{"compound": "Ga-Zn-O in the amorphous phase (Ga:Zn at. ratio 2:1)", "system": "O atom (neighbours Ga at 1.88 Å (which has 5 O), Zn at 1.98 Å (6 O), Ga at 1.99 Å (5 O), Zn at 2.13 Å (5 O)), quenched sample no. 3, free of defects, convolved with a 1 eV broadening function, energies calibrated on the observed peak of ZnO", "method": "r2SCAN with half a core hole", "remark": "such values missed their lab check; a learned potential made the glass", "oxygen K-edge photoabsorption onset (defined by σ reaching 0.25 Mb) [eV]": 532.43, "O K-edge XAS intensity-weighted average energy (IWAE, 528–548 eV) [eV]": 539.49, "O K-edge XANES peak energy (peak 1 of 3) [eV]": 534.5, "E_peak (O K-edge XAS, 2nd of 3 peaks) [eV]": 541.8, "E_peak (O K-edge absorption, peak 3 of 3) [eV]": 546.2}
{"compound": "m-HfO2", "system": "Lu(Hf)–Ta(Hf), charge -1, spin 1/2, about C1 symmetry, nucleus: Lu with 7 O at 2.15 to 2.35 Å, part of the defect, 3.3 Å from the atom with the most spin", "method": "DD-PBE0 on HSE06 geometries", "local spin population from Voronoi analysis [electrons]": 0.001}
{"compound": "SiMe3Cl adsorbed on GaN(0001), with three Cl for every four top Ga atoms", "system": "0.95 intact molecules per nm²", "method": "RPBE-D3//r2SCAN+rVV10", "remark": "not checked against measurements; the slab has an unscreened polarization field", "binding energy to the surface (negative if bound) [eV]": -0.34}
{"compound": "rupture of the silicon–oxygen bond of the low-k organosilicate model compound Si(CH3)(OH)2-OSiH3 by the F⁻ anion in an aqueous medium", "system": "2 additional explicit water molecules, 1 M etchant, associative mechanism", "method": "ωB97M-V/C-PCM//B3LYP-D4", "remark": "this method missed its lab check", "free energy of the pre-reaction complex with respect to the isolated reactants at 25 °C [kJ/mol]": 2.3, "G(TS1) − G(separated reactants) for Si–F formation at 25 °C [kJ/mol]": 38.6, "Gibbs free energy of the intermediate (adduct) relative to the separated reactants at 25 °C [kJ/mol]": 22.6, "ΔG of TS2 vs. separated reactants (Si–O cleavage, 25 °C) [kJ/mol]": 47.8, "G(product complex) − G(separated reactants) at 25 °C [kJ/mol]": 13.8}
{"compound": "wurtzite AlN", "space_group": "P63mc", "system": "Ge on Al's site next to Si on Al's site, charge 0, atom: Si with 4 N at 1.70 to 1.80 Å, part of the defect", "method": "r2SCAN ΔSCF", "remark": "such values missed their lab check; the frozen core may make Si's shifts 10 to 20% too large", "Si 2p core-level binding energy shift relative to substitutional Si on the Al site in charge state +1 [eV]": -0.83, "initial-state Si 2p binding-energy shift with respect to the Si_Al defect with charge +1 [eV]": -0.81, "core-hole screening contribution to the Si 2p binding-energy shift with respect to substitutional Si_Al with charge +1 [eV]": -0.02}
{"compound": "In-Zn-O in the amorphous phase (In:Zn at. ratio 1:1)", "system": "Zn atom (neighbours O at 1.91, 1.94, 2.16 and 2.26 Å; nearest metal Zn at 2.87 Å; 1.75 Å from the defect) at an O vacancy (charge +2; the missing O was bonded to 3 In and 1 Zn; nearest metals Zn at 1.8 Å, In at 2.5 Å, In at 2.7 Å, In at 2.7 Å and Zn at 3.0 Å)", "method": "HSE06 on r2SCAN geometries", "remark": "such values missed their lab check; a learned potential made the glass; includes a lasting rearrangement of the glass", "C_Q(⁶⁷Zn) [MHz]": 44.4, "electric field gradient asymmetry parameter": 0.83}
{"compound": "cubic ZnS (F-43m) doped with I on 6.25% of the S sites (1.6×10²¹ cm⁻³)", "system": "periodic charge-neutral doping, pristine r2SCAN lattice constants, SOC not included", "method": "LAK on r2SCAN geometries", "remark": "not checked against measurements", "electron–dopant coupling strength (RMS matrix element × cell volume, Δk = 1.17 Å⁻¹, 1.21 eV from the CB edge) [eV Å³]": 41}
{"compound": "Cr monomer at an A step (square microfacet) on Ni(111)", "method": "transition-state theory on r2SCAN+rVV10 with RPBE's prefactor", "remark": "this method missed its lab check on barriers; only a scale, as the barrier is under 3 kT", "adatom jump rate per path on the terrace at 25 °C [s⁻¹]": 2.2e+11, "adatom jump rate per path on the terrace at 100 °C [s⁻¹]": 3.3e+11, "adatom jump rate per path on the terrace at 250 °C [s⁻¹]": 5.1e+11, "adatom jump rate per path on the terrace at 400 °C [s⁻¹]": 6.5e+11}